Q: What does a mean-field microkinetic model on optB88-vdW//rev-vdW-DF2 (worse than guessing on published processes) give for thermal ALD of NiAl on Al-terminated NiAl(100) using Ni(CH2CHCH2)2 followed by AlH3(N(CH3)3) (doses: 10 Pa for 2 s then 100 Pa for 10 s, with 5 s purges) (remark: this model missed its lab check; growth from the precursor alone may be false; the model has no sink for the precursor's carbon, so any that stays limits growth; saturation is unsure, as dense layers rebuild the surface; the cycles deposit an excess of the co-reactant's metal, off the film's composition, with solid AlN favoured; the co-reactant alone keeps depositing its own metal)?
A: The net Al growth per cycle (400 °C) is 2.4e+06 atoms/nm² and the net Ni growth per cycle (400 °C) is 1.2 atoms/nm².

Q: What does a mean-field microkinetic model on optB88-vdW//rev-vdW-DF2 (worse than guessing on published processes) give for thermal ALD of RuAl on Al/Ru-terminated RuAl(110) from [RuCl2(CO)3]2, then Al(CH3)3 (doses: 10 Pa for 2 s then 100 Pa for 10 s, with 5 s purges) (remark: this model missed its lab check; growth from the precursor alone may be false; the model has no sink for the precursor's carbon, so any that stays limits growth; saturation is unsure, as dense layers rebuild the surface; no growth of RuAl, with solid C favoured; that may be false, as this functional puts deposition too far uphill)?
A: The net Al growth per cycle (100 °C) is 0.00 atoms/nm², the net Ru growth per cycle (100 °C) is 0.00 atoms/nm², the net Al growth per cycle (200 °C) is 0.00 atoms/nm², the net Ru growth per cycle (200 °C) is 0.00 atoms/nm², the net Al growth per cycle (300 °C) is 0.00 atoms/nm² and the net Ru growth per cycle (300 °C) is 0.00 atoms/nm².

Q: What does a mean-field microkinetic model on rev-vdW-DF2 (worse than guessing on published processes) give for thermal ALD of Ni2Al3 on Al-terminated Ni2Al3(10-11) from Ni(iPr-amd)2, then AlH3(N(CH3)3) (doses: 10 Pa for 2 s then 100 Pa for 10 s, with 5 s purges, iPr-amd: N,N'-diisopropylacetamidinate) (remark: this model missed its lab check; the precursor already loosens a ligand as it lands; the model has no sink for the precursor's carbon, so any that stays limits growth; saturation is unsure, as dense layers rebuild the surface; by-products leave only because the model's crowding weakens their binding; the cycles deposit an excess of the co-reactant's metal, off the film's composition, with solid AlN favoured; the co-reactant alone keeps depositing its own metal; not yet steady)?
A: The net Al growth per cycle (200 °C) is 160000 atoms/nm² and the net Ni growth per cycle (200 °C) is 0.88 atoms/nm².

Q: What does a mean-field microkinetic model on rev-vdW-DF2 (worse than guessing on published processes) give for thermal ALD of CuAl2 on Al-terminated θ-CuAl2(001) from Cu(P(CH3)3)(acac), then Al(CH3)2Cl, then H2 (doses: 10 Pa for 2 s then 100 Pa for 10 s then 100 Pa for 10 s, with 5 s purges, acac: acetylacetonate) (remark: this model missed its lab check; the precursor already loosens a ligand as it lands; the model has no sink for the precursor's carbon, so any that stays limits growth; saturation is unsure, as dense layers rebuild the surface; no growth of CuAl2, with solid Al2O3 favoured; that may be false, as this functional puts deposition too far uphill; the cycles swing, perhaps falsely, and their mean is taken)?
A: The net Al growth per cycle (200 °C) is -0.056 atoms/nm² and the net Cu growth per cycle (200 °C) is -0.023 atoms/nm².

Q: What does a mean-field microkinetic model on optB88-vdW//rev-vdW-DF2 (worse than guessing on published processes) give for thermal ALD of CuAl on Al/Cu-terminated η2-CuAl(001) (axes b < c < a) from [CuI]3, then Al(CH3)3 (doses: 10 Pa for 2 s then 100 Pa for 10 s, with 5 s purges) (remark: this model missed its lab check; growth may be false or begin too cold, as the functionals may put it too far downhill; growth from the precursor alone may be false; saturation is unsure, as dense layers rebuild the surface; unlimited, CVD-like growth from an endless supply of gas, off the film's composition, with solid C favoured; not yet steady)?
A: The net Al growth per cycle (200 °C) is 0.00 atoms/nm² and the net Cu growth per cycle (200 °C) is 110 atoms/nm².

Task: estimate the result of a mean-field microkinetic model on r2SCAN+rVV10//rev-vdW-DF2 (worse than guessing on published processes) for thermal ALD of TiAl on Al-terminated γ-TiAl(110) from TiCl4, then Al(CH3)3 (doses: 10 Pa for 2 s then 100 Pa for 10 s, with 5 s purges) (remark: this model missed its lab check; saturation is unsure, as dense layers rebuild the surface; the slab's lower magnetic state isn't used; no growth of TiAl, with solid C favoured; that may be false, as this functional puts deposition too far uphill; the co-reactant alone keeps depositing its own metal; not yet steady).
Answer: net Al growth per cycle (400 °C) 0.47 atoms/nm²